Calculated properties

With MACE-MPA-0 (machine-learned potential), we obtain for a neutral Mo-on-W antisite (site 1 of 2) in WMoN2 (P3m1) (under -2% of biaxial strain in the (0001) plane, 32-atom cell, from the pure elements) a ΔEf of -0.26 eV.
With rev-vdW-DF2, we obtain for a neutral Mo vacancy (next to 6 Te) in MoSeTe (P-6m2, hexagonal) (24-atom simulation cell) a mean radial displacement of the defect's first coordination shell (positive outward) of -0.097 Å and a maximum change in position of a host atom of 0.106 Å.
Calculations on a neutral Ge vacancy in ordered Si0.875Ge0.125 (P-43m, cubic) (32-atom supercell, Ge-rich conditions) with rSCAN (remark: doubtful: it includes the strain energy of another functional's geometry) yield a ΔEf of 4.16 eV.
With MACE-MPA-0 (machine-learned potential), we obtain for RuFe2Pd (P4/mmm, tetragonal) (remark: not the ground state) a volume per atom of 13.7 Å^3/atom.
Calculations on HfTi2TaNb2N6 (Pmm2, orthorhombic) with DFT (LDA) (remark: doubtful: it includes the strain energy of another functional's geometry) yield an E_f of -1.73 eV per atom.
Calculations on TiSiO4 (Cmmm, orthorhombic) with DFT-PBE yield a harmonic mean of the directional hole effective masses of 1.849 m_0.
Calculations on Co2HfSi2 (I4/mmm) with DFT-PBE yield a density of states N(E) averaged over approximately EF ± 0.2 eV of 0.495 states/eV per atom.
With WC, we obtain for ordered Al0.25In0.5Ga0.25Te0.75Se0.25 (Immm, orthorhombic) an E_f of -0.31 eV per atom.
Calculations on a neutral Ge vacancy in WGeSi (I4mm) (27-atom cell, from the pure elements) with DFT-r2SCAN (remark: doubtful: it includes the strain energy of another functional's geometry) yield a ΔEf of 2.02 eV.
With DFT-PBE, we obtain for InGa3N4 (P-43m) a ρ of 6.183 g/cm^3, an average nearest-neighbor distance ⟨dNN⟩ of 2.007 Å, a lattice parameter a of 4.673 Å, an average distance between In and its 4 nearest neighbours of 2.138 Å and an average distance between Ga and its 4 nearest neighbours of 1.988 Å.
Calculations on ordered In0.5Ga0.25Al0.25N (Pm, monoclinic) with DFT-PBE (remark: doubtful) yield a total (electronic + ionic) dielectric constant of 12.1.
With DFT-PBEsol, we obtain for the (010) facet of WMn (Cmmm, orthorhombic) (6.4 Å thin film) a density of states N(E) averaged over approximately EF ± 0.2 eV of 1.129 states/eV per atom, a spin polarization near EF of 13.72 % and a maximum local spin moment of 1.665 μB.
With DFT-PBEsol, we obtain for ordered Ge2.5Si1.5C (R3m, rhombohedral) an E_f of 0.45 eV per atom.
With DFT-r2SCAN, we obtain for a film, in (110) orientation, of MoNi (approx. thickness: 11 Å, orientation: {100} (parent cubic basis)) a density of states N(E) averaged over approximately EF ± 0.2 eV of 0.933 states/eV per atom.
With revTPSS, we obtain for Ga-site Hg (site 3 of 4) in ordered GaTe0.5Se0.25S0.25 (P3m1, trigonal) (with 6.25% mercury) (remark: doubtful: the moment doesn't fit the electron count, so bands are partly filled on this k-mesh) a calculated widest band gap in the vicinity of the Fermi level of 0.349 eV and a calculated highest occupied to lowest unoccupied eigenvalue gap of 0.000 eV.
With HSE06@PBE, we obtain for the (11-20) surface of AlBAs2 (R3m) (16.7 Å film) a valence band maximum below the vacuum level of 5.01 eV.